Calculated properties

(101)-oriented alpha-cristobalite SiO2 with 4.9 Q3 Si-OH surface sites per nm², band of the O-H stretch of weakly hydrogen-bonded OH bonded to Hf and Si (mixed with the O-H stretch of hydrogen-bonded OH bonded to Si; one mode per cell) at the reacting site after the step O-HfCl3* + HCOOH → O-HfCl2(O2CH)* + HCl (earlier: HfCl4 binds at O-H and loses Cl as HCl), 1.6 nm² surface cell by r2SCAN+rVV10 (remark: such values missed their lab check in r2SCAN+rVV10; the product may have lower forms) → harmonic wavenumber 3613 cm-1, harmonic wavenumber with D in place of H 2632 cm-1
hydroxylated monoclinic HfO2(-111), with 2.3 terminal OH and 2.3 bridging OH per nm², band of the scissor of CH2 bonded to C and Si (one mode per cell) at the reacting site after the step O-H* + Si(nPr)Cl3 → O-Si(nPr)Cl2* + HCl, 1.3 nm² cell by rev-vdW-DF2 (remark: such values missed their lab check in r2SCAN+rVV10; the product may have lower forms) → harmonic wavenumber 1391 cm-1